First-principles data

formula  symmetry  system  method  remark  result
β-Si3N4  P63/m  interstitial Be, in the lowest form on its migration path  HSE06 hybrid DFT  a rival form or path lies close; not checked against measurements  trace of the relaxation volume tensor for q = +2, EF at the VBM 4.9 Å^3; defect relaxation volume in charge state +2 at EF = E_CBM 9.3 Å^3
RhGe4  P3121  geometry optimized at the r²SCAN level  PBEsol + Boltzmann transport with a constant mean free path  not checked against measurements  transverse orbital magnetoresistance Δρ/ρ at Bλ = 100 T nm (averaged over three axes) 2.1 %; transverse orbital magnetoresistance Δρ/ρ at Bλ = 1000 T nm (averaged over three axes) 73 %; orbital contribution to the longitudinal magnetoresistance at Bλ = 100 T nm, averaged over x, y and z 1.3 %; orbital contribution to the longitudinal magnetoresistance at Bλ = 1000 T nm, averaged over x, y and z 40 %
boron nitride  F-43m  diffusion of the As_{N}-V_{N} complex, path: the lowest for long-range travel, charge +1  HSE06 hybrid DFT  not checked against measurements  ΔP_min, lowest principal value of the transition-state elastic dipole tensor less the orientational average of the ground-state one (P > 0 for expansion) -9.3 eV; ΔP2 (ΔP1 ≤ ΔP2 ≤ ΔP3), principal values of the saddle-point elastic dipole minus the orientation-averaged ground-state dipole, positive = expansive -0.9 eV; ΔP_max, largest principal elastic dipole of the transition state after subtracting the orientation-averaged ground-state dipole (positive for dilatation of the crystal) 37.6 eV
pristine TiN (100) facet  -  surface Ti atom (bonded to 5 N, and to Cl of the adsorbate; 0.1 Å below the adsorbate-free surface's top heavy atom; one of 4 alike) beside intact adsorbed HfCl4, areal coverage of 0.86 per square nanometer  r2SCAN ΔSCF on r2SCAN+rVV10 geometries  its lab check passed, but had no case like this; its calibration, in a metal, may not carry over  Ti 2p3/2 core-level binding energy (CLBE, Fermi-level reference, aligned to one measured peak) 454.77 eV
non-crystalline Zn2SiO4  -  reaction Si-O + HF → Si-F + H-O of one molecule with one Si-O bond, at one 1.61 Å bond picked as typical, with the attacked Si bonded to 4 O, and the leaving O to 1 Si and 2 Zn at angles of 130° and 139° to the bond, in the product  r2SCAN+rVV10  a learned potential made the glass; other bonds change too; the molecule splits at another bond first; the attacked bond doesn't fully break  q_Bader(attacked Si) 3.24 e; leaving O Bader charge -1.45 e; q_Bader(F of the molecule) -0.85 e; atoms-in-molecules (AIM) net charge of the transferred hydrogen 0.65 e
amorphous Al2O3 with 7.2 OH per nm²  -  reaction OctPO3H2 → C8H18O3P* + H* (by O-H scission; OctPO3H2 = octylphosphonic acid), 2.22 nm² cell, gas at 10 Pa  transition-state theory on r2SCAN+rVV10  this method missed its lab check on sticking probabilities; includes a surface proton's move; one patch of a glass that a learned potential made; other bonds change too; the slab has a lower form  Arrhenius activation energy referenced to the adsorbed state at 250 °C 0.65 eV; log10 of the prefactor of the reaction from the adsorbed state in s⁻¹ at 250 °C 13.0; log10 of the surface reaction rate constant relative to the adsorbed state, k in s⁻¹, T = 250 °C 6.7; log10 of the site-normalised forward rate (s⁻¹) at 250 °C, reverse step neglected 4.2
a-In-Ga-O (cation ratio In:Ga = 1:2)  -  In atom (bonded to 5 O and 1 H; to 5 O without the defect; 2.10 Å from the defect) at an O vacancy holding one H (charge -1; as H on metal; the missing O was bonded to 4 In; nearest metals In at 2.0 Å, In at 2.1 Å, In at 2.2 Å, In at 2.8 Å and Ga at 3.3 Å)  LAK on r2SCAN geometries  such values missed their lab check, which had only other elements; a learned potential made the glass; metals trap two of the electrons, and in HSE06 such forms are almost never as stable as charge +1  ¹¹⁵In NQCC (C_Q) -111 MHz
gas-phase reaction BCl2(NH2) → BCl2 + NH2  -  -  a collision-limit estimate on ωB97M-V//PBE0-D3(BJ)  not checked against measurements  log10 k∞ (s⁻¹), upper bound, 200 °C -44.5; log10 k∞ (s⁻¹), upper bound, 300 °C -33.5; log10 k∞ (s⁻¹), upper bound, 400 °C -25.7
amorphous SiO2 with 4.1 OH per nm²  -  reaction O-[C3H9Si]* + MoCp2H2 → O-MoH(C5H5)2* + [C3H9Si]H (MoCp2H2 = bis(cyclopentadienyl)dihydridomolybdenum) at a full inhibitor layer of (dimethylamino)trimethylsilane (bound by SiMe3(NMe2) + H* → SiC3H9* + C2H7N; 2.8 per nm²), 1.45 nm² cell, gas at 10 Pa  transition-state theory on optB88-vdW//r2SCAN+rVV10  not checked against measurements; a spectator ligand has slipped on or left its metal; one patch of a glass that a learned potential made; the slab has a lower form; with estimated vibrations  Arrhenius activation energy referenced to the adsorbed state at 250 °C 3.41 eV; log10 of the surface reaction rate constant relative to the adsorbed state, k in s⁻¹, T = 250 °C -20.1; common logarithm of the rate coefficient for the reverse process (per second) at 250 °C -2.9; log10 of the probability of reaction per gas-surface collision at 250 °C -30.6
Ta3Be2  P4/mbm  -  r2SCAN meta-GGA  not checked against measurements; the phonons aren't converged  electron-phonon coupling strength λ 0.612; transport electron-phonon coupling constant λtr along a 0.622; λtr,c 0.685; Allen-Dynes logarithmic average phonon frequency 15.7 meV
copper  Fm-3m  Al-Ru complex formed by replacing two Cu atoms with one Al and one Ru, supercell of 108 sites, pair distance 4.41 Å, ideal sites 4.37 Å apart, 2 shared host neighbours  PBEsol on rescaled r2SCAN geometries  the same calculation in r2SCAN missed its lab check on indium's pairs in Cu and Ag  binding energy (positive for attraction) 0.057 eV
polar orthorhombic (Pca21) Hf0.5Zr0.5O2  -  (111) film at -2% biaxial strain, one quasi-random Hf16Zr16O64 cell, uniform polarization reversal with the polar and spacer layers swapping roles  r2SCAN meta-GGA  the same calculation in r2SCAN+rVV10 missed its lab check; real films switch at far lower fields  forward-switching intrinsic Ec, from the steepest gradient of the energy–polarization path 10.4 MV/cm; intrinsic coercive field from the maximum slope of the switching path, backward 10.4 MV/cm
rocksalt titanium monocarbide  -  Si_{Ti}  r2SCAN meta-GGA  not checked against measurements  isotropic elastic dipole (positive for lattice expansion) -5.2 eV
wurtzite Al0.75Sc0.25N with Y on 16.7% of the cation sites  -  (0001) film at +1% biaxial strain, one quasi-random Al28Sc12Y8N48 cell  DFT-LDA  not checked against measurements  clamped static relative permittivity perpendicular to the c axis 10.82; static dielectric constant along c at fixed strain 16.20
outward diffusion of H at the Al(111) surface  -  2.0 H atoms/nm², from its most stable site up to 2.15 Å deep to that on the surface, no tunneling  BEEF-vdW + harmonic transition-state theory on rescaled rev-vdW-DF2 geometries and vibrations  -  lg(k/s⁻¹) at 200 °C 12.2; lg(k/s⁻¹) at 300 °C 12.4; lg(k/s⁻¹) at 400 °C 12.6
rutile TiO2  -  (100) film at +3% biaxial strain, space group Pnn2  r2SCAN+rVV10  not checked against measurements  calculated E_gap 2.3 eV